DFT results

r²SCAN run on AlZn₃Ca₂(010) slab (space group Cm, monoclinic), 4.5-Å-thick slab finished: work function Φ = 3.20 eV